Calculated properties

SrMg5In6 (space group No. 65), (010) facet, 21.2 Å thin film
functional: DFT (r2SCAN)
average nearest-neighbor distance ⟨dNN⟩: 3.126 Å
slab thickness between the outermost nuclei: 19.23 Å
shortest nearest-neighbor distance: 3.054 Å

SrPd2Sb (space group Pnma), (100) surface, 3.9 Å film
functional: DFT (r2SCAN)
average nearest-neighbor distance ⟨dNN⟩: 2.719 Å
slab thickness between the outermost nuclei: 2.538 Å
shortest nearest-neighbor distance: 2.604 Å

CdGaAsS (space group R3m), (11-20) surface, 12.1 Å film
functional: hybrid DFT (HSE06)
average nearest-neighbor distance ⟨dNN⟩: 2.400 Å
slab thickness between the outermost nuclei: 10.60 Å
shortest nearest-neighbor distance: 2.259 Å

Pd4As (space group P-421c), (001) surface, 11.3 Å film
functional: DFT (r2SCAN)
average nearest-neighbor distance ⟨dNN⟩: 2.434 Å
slab thickness between the outermost nuclei: 10.01 Å
shortest nearest-neighbor distance: 2.386 Å

WTiO4 (space group No. 26), (110) facet, 7.2 Å thin film
functional: DFT (r2SCAN)
average nearest-neighbor distance ⟨dNN⟩: 1.820 Å
slab thickness between the outermost nuclei: 5.836 Å
shortest nearest-neighbor distance: 1.771 Å

Hf2ZnSi, film, in (010) orientation,, ca. 9 Å thick, in the ordered crystal's own setting, outermost Zn sites occupied by Ga
functional: DFT (PBEsol)
average nearest-neighbor distance ⟨dNN⟩: 2.562 Å
thickness between the outermost atoms: 7.868 Å
substituent–host nearest-neighbor distance in the film: 2.507 Å

ThNCl (space group No. 129), (100) facet, 12.1 Å thin film
functional: hybrid DFT (HSE06)
average nearest-neighbor distance ⟨dNN⟩: 2.537 Å
slab thickness between the outermost nuclei: 10.24 Å
shortest nearest-neighbor distance: 2.213 Å

FeCoPt (space group No. 44), (100) facet, 5.3 Å thin film
functional: DFT (PBEsol)
average nearest-neighbor distance ⟨dNN⟩: 2.440 Å
slab thickness between the outermost nuclei: 3.813 Å
shortest nearest-neighbor distance: 2.398 Å

Pb2FeTaO6 (space group No. 87), (100) facet, 5.6 Å thin film
functional: hybrid DFT (HSE06)
remark: not the ground state
average nearest-neighbor distance ⟨dNN⟩: 1.954 Å
slab thickness between the outermost nuclei: 4.322 Å
shortest nearest-neighbor distance: 1.835 Å

YPd2Zn4 (space group P42/mnm), (100) surface, 7.3 Å film
functional: DFT (r2SCAN)
average nearest-neighbor distance ⟨dNN⟩: 2.578 Å
slab thickness between the outermost nuclei: 6.530 Å
shortest nearest-neighbor distance: 2.458 Å

Ti3Ni3GeSi2 (space group P-62m), (10-10) surface, 5.3 Å film
functional: DFT (r2SCAN)
average nearest-neighbor distance ⟨dNN⟩: 2.404 Å
slab thickness between the outermost nuclei: 4.253 Å
shortest nearest-neighbor distance: 2.300 Å

WRuO4 (space group Cmmm), (010) surface, 10.3 Å film
functional: DFT (r2SCAN)
average nearest-neighbor distance ⟨dNN⟩: 1.943 Å
slab thickness between the outermost nuclei: 9.488 Å
shortest nearest-neighbor distance: 1.918 Å

Hf5Fe4Zn (space group No. 123), (110) facet, 8.8 Å thin film
functional: DFT (r2SCAN)
average nearest-neighbor distance ⟨dNN⟩: 2.616 Å
slab thickness between the outermost nuclei: 6.812 Å
shortest nearest-neighbor distance: 2.490 Å

Cu5In (space group No. 65), (100) facet, 7.6 Å thin film
functional: DFT (r2SCAN)
average nearest-neighbor distance ⟨dNN⟩: 2.504 Å
slab thickness between the outermost nuclei: 6.257 Å
shortest nearest-neighbor distance: 2.435 Å

Sr3Pd2As3 (space group No. 63), (010) facet, 11.2 Å thin film
functional: DFT (r2SCAN)
average nearest-neighbor distance ⟨dNN⟩: 2.755 Å
slab thickness between the outermost nuclei: 9.937 Å
shortest nearest-neighbor distance: 2.475 Å

Hf3Ti3GeSi2 (space group No. 189), (10-10) facet, 18.1 Å thin film
functional: DFT (r2SCAN)
average nearest-neighbor distance ⟨dNN⟩: 2.648 Å
slab thickness between the outermost nuclei: 16.76 Å
shortest nearest-neighbor distance: 2.553 Å